[GGA-PBEsol] HfZrO4 (space group Pmmm): static relative permittivity = 30.4; vs experimental value: Hf0.5Zr0.5O2 (alloy): static permittivity 61 (10 nm film, 1 kHz, zero bias, oxygen-deficient (0.1 s ozone dose), mixed orthorhombic/tetragonal, small-signal capacitance)
[GGA-PBE] TiGe3O8 (space group Immm): static relative permittivity = 30.0
[GGA-PBEsol] LaAlO3 (space group Imma): static relative permittivity = 26.3; vs experimental value: LaAlO3 (phase not stated): static permittivity 23.2 (substrate at microwave frequency)
[GGA-PBEsol] YInScAlO6 (space group R3): static relative permittivity = 16.3
[GGA-PBE] HfTiGe2O8 (space group I-4m2): static relative permittivity = 24.6
[PBE+D3(BJ)] MgSn2PbO4 (space group I4mm): static relative permittivity = 14.3
[PBE+D3(BJ)] Sn3GeS4Se4 (space group P3m1) (remark: doubtful): static relative permittivity = 20.5
[PBE+D3(BJ)] tetragonal BiOBr: static relative permittivity = 40.3